protolytic elimination of H2 from SiH2Cl2 + HBr to form SiHBrCl2 in the gas phase by ωB97X-D3(BJ) => distance between the newly bonded Si and Br atoms in the first product 2.19 Å, Mayer bond order between the newly bonded Si and Br atoms in the first product 1.21, q_Si (Hirshfeld, product 1) 0.33 e, new H-H bond length (product 2) 0.76 Å, Mayer bond order (MBO) of the H–H bond formed in the second product 1.00